Computed values

| formula | symmetry | system | functional | density of states N(E) averaged over approximately E$_{F}$ ± 0.2 eV [states/eV per atom] | average Fermi velocity [10⁵ m/s] | strain-induced change in total energy [meV per atom] | half-trace of the in-plane stress tensor (compression negative) [GPa] |
|---|---|---|---|---|---|---|---|
| TaW$_{3}$ | Immm, orthorhombic | (100)-plane biaxial strain: -3% | DFT (r2SCAN) | 0.367 | 8.100 | 52.72 | -17.41 |